{"compound": "C2Nb2Ti", "space_group": "No. 71", "method": "PBEsol", "enthalpy of formation [eV atom⁻¹]": -0.69}
{"compound": "BaPdTe", "space_group": "No. 216", "method": "PBEsol", "electron band mass [m₀]": 0.09}
{"compound": "TaWNb2C4", "space_group": "Pmm2", "method": "LAK", "theoretical band gap Eg [eV]": 0.00}
{"compound": "lanthanum sesquiselenide", "space_group": "No. 70", "experiment": "La2Se3 (I-43d): band gap = 2.3 eV", "method": "DSH", "theoretical band gap Eg [eV]": 3.11}
{"compound": "Au4CuSi", "space_group": "No. 123", "method": "HISS", "near-Fermi-level density of states (DOS, window half-width ≈ 0.2 eV) [states/eV per atom]": 0.263}
{"compound": "Ag2Ti", "space_group": "No. 129", "method": "PBEsol", "min. optical phonon freq. at Γ (imag. as negative) [cm^-1]": 61.58}
{"compound": "ordered Cd0.25Hg0.25Zn0.5Se", "space_group": "No. 8", "system": "under uniaxial strain of -2% in the [100] direction", "method": "r2SCAN", "theoretical band gap Eg [eV]": 0.79}
{"compound": "LaCo2B2", "space_group": "I4/mmm", "system": "-3% biaxial strain in the (001) plane", "method": "BEEF-vdW", "bulk resistivity × MFP, c direction [10⁻¹⁶ Ω m²]": 11.40, "strain energy [meV per atom]": 23.11, "average of the two in-plane principal stresses (tension taken as positive) [GPa]": -8.898}
{"compound": "ordered GaSe0.75S0.25", "space_group": "No. 186", "method": "r2SCAN+D3(BJ)", "theoretical lowest direct band-gap energy E_dir [eV]": 1.572}
{"compound": "CsInSe", "space_group": "No. 63", "method": "HISS", "theoretical lowest direct band-gap energy E_dir [eV]": 0.297}
{"compound": "AuBaCaGa", "space_group": "No. 160", "method": "M06-SX", "theoretical band gap Eg [eV]": 0.00}
{"compound": "Br2Cl4PbRbSb", "space_group": "No. 5", "method": "vdW-DF3-opt1", "cell volume per atom [Å3/atom]": 34.9}
{"compound": "CuMoNb2Ru4", "space_group": "No. 123", "method": "MACE-MPA-0 (machine-learned potential)", "remark": "doubtful: it relaxed to a cell whose proportions differ from the given one's by over 8%; without LO-TO splitting", "highest optical phonon frequency at Γ [cm^-1]": 226}
{"compound": "ordered Ta0.25Nb1.75Pt", "space_group": "No. 107", "method": "PBEsol", "theoretical band gap Eg [eV]": 0.00}
{"compound": "ordered In0.5Al0.5GaO3", "space_group": "No. 8", "method": "PBEsol", "aggregate compressional wave velocity VP [km s⁻¹]": 6.566, "isotropic aggregate VS [km s⁻¹]": 3.398, "Debye temperature ΘD from the average sound velocity [K]": 508.1}
{"compound": "K2NiF4-type barium orthostannate", "method": "Hartree-Fock", "theoretical band gap Eg [eV]": 12.69}